First-principles data

formula & symmetry & system & functional & result \\
\hline
AgMgRbTe$_{2}$ & I$\bar{4}$m2 & +1% uniaxial strain along [001] & DFT (PBEsol) & static dielectric constant 11.6 \\
BeCdHgTe3 & Cm & - & hybrid DFT (HSE06) & calculated band gap 1.48 eV \\
SrCa2Cu & P4mm & - & DFT (r2SCAN) & resistivity from phonons at 300 K (in the basal plane) 22.78 μΩ cm; resistivity from phonons at 300 K (along c) 18.50 μΩ cm; electron-phonon coupling constant λ 0.243; electrons' mean free path at 300 K 10.79 nm \\
LaSe$_{2}$ (lanthanum diselenide) & C2/m & - & DFT (r2SCAN) & calculated smallest direct gap 1.992 eV \\